First-principles data

At the PBEsol ΔSCF on r²SCAN geometries level, a W atom (bonded to 1 C at 1.92 Å, 2 O at 2.00 to 2.15 Å and 5 W at 2.71 to 3.40 Å; bonded to the added C; 0.3 Å outside the electrode's outer plane that the polarization points towards) at C on O's site (in the electrode's outer plane that the polarization points towards) in a stack of W(001)/orthorhombic Hf0.5Zr0.5O2/W(001) stack with 6.0 extra O atoms per nm² (remark: atoms' shifts narrowly missed their lab check; one small model of the interface; the stack has a lower, rebuilt form; atoms move off their sites) shows a Fermi-level-referenced W 4f7/2 binding energy (calibrated with one measured line) of 31.57 eV, an E_B(W 4f) − mean E_B(W 4f, defect-free electrode interior) of 0.52 eV, a W 4f ΔBE (initial-state part, ref. mean BE inside the electrode without the defect) of 0.64 eV and a screening contribution to the W 4f binding-energy shift, referenced to the average inside the electrode of the defect-free stack of -0.12 eV.
At the DFT-HSE06 level, the Cd_{In} defect in wurtzite InN (P63mc) (remark: an unsure finite-size correction; not converged with the cell's size; this method missed its lab check) shows a (1-/0) thermodynamic transition level above the valence band edge of 0.38 eV and a (1-/0) thermodynamic transition level below the conduction band edge of 0.29 eV.
At the r²SCAN+rVV10 on rev-vdW-DF2 geometries level, an ordered monolayer of the sulfonic acid C10H5F17O3S (R-SO3H → RSO3* + H*, R = 1H,1H,2H,2H-perfluorodecyl, H* on a surface anion) on bare (010) facet of the β polymorph of Ga2O3 (remark: not checked against measurements; the uncoated surface has a lower, rebuilt form; a small difference, which magnifies errors) shows a grafting energy per additional molecule between grafting densities of 1.46 and 2.91 nm⁻² (negative = favourable) of -3.5 eV.
At the r²SCAN on HSE06 geometries level, Hf_{Zr}–C_{O} in monoclinic ZrO2 (P21/c) (charge +1, spin 1/2, on the O site with 3 Zr at a mean 2.09 Å, about C1 symmetry, nucleus: Hf with 6 O at 2.08 to 2.27 Å and 1 C at 2.22 Å, part of the defect, 2.22 Å from the atom with the most spin) shows a site spin magnetisation (Voronoi-cell integration) of 0.014 electrons.
According to HISS, H interstitial in amorphous In-Ga-Sn-O (In:Ga:Sn = 4:1:1) (site-averaged) (remark: a learned potential made the glass; not checked against measurements) has a lowest single-hop oxygen-to-oxygen proton migration barrier, charge +1 of 0.93 eV.
At the DFT-PBEsol level, sphalerite-type AlN with B and La occupying 12.5% and 12.5% of the cation sublattice, respectively (unstressed, disorder represented by a single Al36B6La6N48 quasirandom cell) (remark: not checked against measurements) shows an a of 4.452 Å.
According to ωB97X-D3(BJ), an intermediate of the gas-phase ligand transfer TaBr5 + Al(N(CH3)2)3 → Ta(N(CH3)2)Br4 + Al(N(CH3)2)2Br (singlet state, after bond formation but before bond cleavage) has a separation of the aluminum and bromine atoms between which the reaction forms a bond of 2.43 Å and an aluminum-bromine bond order from Mayer analysis for the bond that the reaction forms of 0.60.
At the DFT-r2SCAN level, an In atom (bonded to 3 O and 2 H; to 5 O without the defect; 1.85 Å from the defect) at an O vacancy holding two H (charge 0; as two H on metals; the missing O was bonded to 2 In and 1 Ga; nearest metals In at 1.8 Å, Ga at 2.0 Å, In at 2.9 Å, Zn at 3.1 Å and In at 3.3 Å) in amorphous multicomponent oxide with In, Ga and Zn cations in a mole ratio of 3:1:1 (remark: such values missed their lab check, which had only other elements; a learned potential made the glass; includes a lasting rearrangement of the glass) shows a ¹¹⁵In C_Q of 375 MHz and an asymmetry parameter η of the electric field gradient tensor of 0.23.
At the HISS level, the S_{O} defect in ZrHfO4 (Pc) (on the O sublattice with 2 Hf and 1 Zr neighbours, average bond length 2.11 Å, total magnetization 1 μB for q = +1 and 0 μB for q = 0) (remark: one charge is never the lowest (negative U); the host also self-traps holes; such barriers missed their lab check, and real ones can be far lower) shows a classical hole trapping barrier from configuration-coordinate potential energy curves, defect charge 0 before capture of 0.33 eV and a Marcus barrier for hole capture in charge state 0 of 0.24 eV.
According to DFT-r2SCAN, an additional atom of aluminum in cubic HfN (Fm-3m) (on a N site, having kicked out the N atom) has an Al Bader charge of 0.02 e, a local magnetic moment on Al of 0 μ_B, a relaxation volume of 24.0 Å³ and a shortest Al-N interatomic distance of 1.76 Å.
At the r²SCAN+rVV10//rev-vdW-DF2 level, the transfer of one hydrogen atom from SiH2Cl2* to the surface, leaving SiHCl2*, on NiSi(111) (Ni/Si-terminated, 2.6 preadsorbed PF3/nm²) (1.16 nm² of surface per periodic cell) (remark: the same calculation in rev-vdW-DF2 missed its lab check on clean surfaces' barriers; the barrier may be too high, as the path starts above the reactants' lowest state; the layer rearranges into a higher form than its reference, and a lower one may exist; it binds differently on the clean surface) shows a ΔE_a,app (covered − clean), with gas-phase reference states of 0.45 eV.
At the DFT (LDA) level, zinc blende AlN with As on 8.33% of the anion sites (stress-free, Al48N44As4 cell) (remark: not checked against measurements) shows a relative energy with respect to the wurtzite phase of 40.4 meV per formula unit.
At the RPBE level, the Ni adatom on Ni/Si-terminated δ-Ni2Si(011) (lowest-energy termination, no surface reconstruction) (remark: not checked against measurements; may depend on the cell's size; may not be converged with the cell's size; this ideal face wouldn't be stable in equilibrium) shows an effective energy of formation at 300 °C with respect to the bulk stoichiometric crystal of -0.94 eV.
According to DFT-HSE06, W on Hf's site next to a vacancy of O in monoclinic HfO2 (P21/c) (charge -2, spin 1, on the O site with 3 Hf at a mean 2.08 Å, about C1 symmetry, nucleus: Hf with 6 O at 2.07 to 2.40 Å and 1 W at 2.77 Å, 2.77 Å from the atom with the most spin) (remark: hardly checked against measurements for such a metal; the ground state is unsure; the isotropic part lacks core polarization) has a smallest-magnitude principal value of the ¹⁷⁷Hf hyperfine tensor of -7.90 MHz, a ¹⁷⁷Hf A-tensor eigenvalue of intermediate magnitude of -12.9 MHz and a ¹⁷⁷Hf HFC principal value A_ii (greatest in magnitude) of -16.7 MHz.
According to DFT-HSE06, the N_{i} defect in cubic Al3GaP4 (P-43m) (ordered alloy) (remark: a lower state may be missing; this method missed its lab check on levels) has a zero-phonon energy for hole capture at a centre of charge -1 of 1.49 eV, a relaxation energy for hole capture in charge state -1 of 0.58 eV, an average phonon energy ⟨ħω⟩ for hole trapping at a defect of charge -1 of 54 meV, a lower bound on the Huang–Rhys factor S for hole capture in charge state -1 of 10.7, a classical energy barrier for hole capture by multiphonon emission at charge -1 of 0.36 eV and a photoluminescence peak energy for radiative recombination of a valence-band hole with the defect in charge state -1 of 0.91 eV.
At the HSE06 on r²SCAN+rVV10 geometries level, monolayer Ge2SSe in the SnS structure, Ge and S on top, Ge and Se at the bottom (fixed-lattice homogeneous switching) (remark: not checked against measurements; not at this method's own saddle) shows a polarisation switching barrier of 571.13 meV per 4-atom cell.